First-principles data

Calculations on a slab model of the antipolar orthorhombic Pbca Hf0.5Zr0.5O2 (001) surface (free-standing, 6 cation layers) (indexed on a 10.0 × 5.2 × 5.1 Å cell, Hf and Zr in alternate planes, bare, doped with 1 La for Hf and 1 interstitial H per 53 Å² cell, dopants in the second cation layer) with r2SCAN+rVV10 (remark: this method missed its lab check; includes a rearrangement of a face with the dopants in the middle) yield a segregation energy from the film's middle (negative if favorable) of -1.099 eV per La.